Simulation summary

1. CdY2ScC (P4/mmm): PBEsol lowest optical phonon at the zone centre (negative if imaginary) 86.86 cm⁻¹
2. YAgTe2 (P-3m1): HSE06 lowest optical phonon at the zone centre (negative if imaginary) 43.03 cm⁻¹
3. Sn4HgSeTe4 (R3m, rhombohedral): PBEsol lowest optical phonon at the zone centre (negative if imaginary) 33.10 cm⁻¹
4. gray Se, -0.75% uniaxial strain along [1-100]: optB88-vdW (remark: doubtful: it relaxed to a cell whose proportions differ from the given one's by over 8%) lowest optical phonon at the zone centre (negative if imaginary) 115.3 cm⁻¹